Simulation summary

Crystal	Symmetry	Case	Method	Mean outward relaxation of the nearest neighbours around the defect [Å]	Maximum atomic displacement in the host lattice [Å]
intermetallic Mg3Ru	I4/mmm	neutral ruthenium-on-magnesium antisite defect (site 2 of 3), 32-atom simulation cell	r2SCAN	-0.059	0.413
niobium tungsten molybdenum selenide NbWMo2Se8	Imm2	neutral selenium vacancy (site 4 of 4), 24-atom simulation cell	r2SCAN+rVV10	-0.189	0.256